Simulation summary

Compound & Space group & Method & ΔE$_f$ [eV per atom] \\
\hline
marcasite LiO$_2$ & - & r2SCAN & -0.99 \\
cubic intermetallic MgPtBi & F$\bar{4}$3m, #216 & r2SCAN & -0.60 \\
tetragonal V$_2$FeB$_2$ (vanadium iron boride) & P4/mbm, #127 & r2SCAN & -0.69 \\
monoclinic Sr$_2$YTaO$_6$ (strontium yttrium tantalum oxide) & P2$_1$/c, #14 & r2SCAN & -3.48 \\
orthorhombic Sr$_3$Hf$_2$O$_7$ (strontium hafnium oxide) & Ccce, #68 & r2SCAN & -3.53 \\
Ti$_2$CF$_2$ MXene & - & r2SCAN & -2.41 \\
Ti15VO24 & P1 & r2SCAN+U & -3.11 \\
orthorhombic intermetallic Ca$_3$Pd$_4$Bi$_8$ & Pbam, #55 & revTPSS & -0.55 \\